{"formula": "unsupported 8-cation-layer (101) slab cleaved from ferroelectric o-ZrO₂ (Pca21)", "case": "polar axis ∥ c, double-sided H₂O adsorption at 1 per 37 Å² per face", "xc": "r2SCAN+rVV10", "remark": "not checked against measurements; only metastable; rough", "ΔE(S→T) [eV]": 4.4}